First-principles data

formula  space group  system  method  remark  result  observed
Ir7As5Te2Se9  P1  -  r2SCAN+rVV10  -  density 10.21 g/cm³; energy above competing phases 37 meV/atom; cohesive energy 4.74 eV/atom  -
orthorhombic calcium gallium oxide Ca$_3$Ga$_4$O$_9$  #35  -  r2SCAN meta-GGA  -  depth of the self-trapped hole's level 2.45 eV; hole self-trapping energy 1.11 eV  -
LiTe  Pmmn  -  r2SCAN+D4  -  volume 26 Å³ per atom  -
tetragonal Au$_2$InGaAlSn  #115  interstitial hydrogen ($\mathrm{H_{i}}$)  r2SCAN meta-GGA  -  binding energy of one added H atom -1.05 eV; volume that one added H atom takes up 9.2 Å³; change of the cell's net moment with one H atom added 0.00 μB  -
monoclinic GdZn$_7$Ni$_{11}$AlO$_{32}$  #8  -  r2SCAN+U  -  shear modulus 51 GPa; Young's modulus 140 GPa  -
chalcopyrite CuGaTe$_2$  #122  interstitial hydrogen ($\mathrm{H_{i}}$)  the study of a defect (r2SCAN, against HSE06's band edges)  -  defect's formation energy in mid-gap, under the growth that favours it 2.00 eV  -
Cu2HgSiSe2S2  C2  -  r2SCAN+rVV10  -  flatness of the equilibrium shape 1.22; share of the equilibrium shape on its main form of face 29 %; mean surface energy of the equilibrium shape 0.56 J/m²  -
hexagonal Mn$_5$Ge$_3$  #193  -  revTPSS  -  formation energy -0.2 eV per atom  -
Mg6V11TcO36  Cm  -  r2SCAN meta-GGA  -  volume 11 Å³ per atom  -
spinel Y$_2$MgSe$_4$  -  (100) surface  r2SCAN meta-GGA  -  surface energy 0.6 J/m²  -
rhombohedral yttrium iodide YI$_3$  #148  no spin  r2SCAN+rVV10  -  computed least direct gap 3.32 eV  -
tetragonal Ti-Ru-Cu compound Ti$_2$RuCu$_2$  #139  -  r2SCAN meta-GGA  -  formation energy -0.4 eV per atom  -
rhombohedral tantalum carbide Ta$_{26}$C$_{27}$  #166  -  r2SCAN meta-GGA  -  volume 11 Å³ per atom  -
rhombohedral yttrium zirconium nitride Y$_{20}$Zr$_9$N$_{32}$  #155  -  HSE06 hybrid DFT  -  formation energy -1.8 eV per atom  -
Sm2SiO4(SeO4)  P-1  -  r2SCAN+rVV10  4f moments left out  net magnetic moment 0.0 μB per atom  -
tetragonal sodium mercury telluride Na$_4$HgTe$_2$  #123  -  r2SCAN+rVV10  -  shear modulus 15 GPa; Young's modulus 37 GPa  -
rhombohedral Ni-Pt compound Ni$_4$Pt$_3$  #146  -  r2SCAN meta-GGA  -  largest atomic moment 0.94 μB; magnetisation 0.58 T; size of the spin polarisation at Fermi level 74 %; lead of parallel spins over the best other order 69 meV per magnetic atom  -
Nb5P4  I4/m  -  r2SCAN meta-GGA  -  shear modulus 71 GPa; Young's modulus 179 GPa  -
orthorhombic titanium oxide TiO$_2$  #63  -  HSE06 hybrid DFT  -  computed band gap 3.9 eV  TiO2 (phase not stated): band gap = 3.1 eV (approximate)
La4Ga6O15  Ima2  -  HSE06 hybrid DFT  -  computed band gap 4.8 eV  -
trigonal copper aluminum germanide Cu$_2$Al$_2$Ge  #164  -  r2SCAN meta-GGA  -  formation energy 0.0 eV per atom  -
triclinic Bi$_4$GaGe$_4$O$_{14}$(AsO$_4$)  #2  -  r2SCANh  -  computed band gap with spin-orbit coupling 2.61 eV; density 6.18 g/cm³; energy above competing phases 62 meV/atom  -
rhombohedral TiGe$_{23}$N$_{32}$  #166  start: r²SCAN  GW (G0W0@r2SCAN)  -  computed band gap 3.3 eV  -
triclinic copper scandium titanium sulfide CuScTi$_2$S$_6$  #1  -  PET-MAD corrected by r2SCAN, by classical dynamics  -  activation energy of Cu's diffusion in the perfect crystal, in dynamics under a potential corrected by DFT 0.16 eV; log tracer diffusion coefficient of Cu (or its upper limit) at 600 K in the perfect crystal -4.94 log₁₀ of cm²/s; log10 of Cu's ionic conductivity (or its upper limit) at 600 K in the perfect crystal, in dynamics under a potential corrected by DFT -0.53 S/cm  -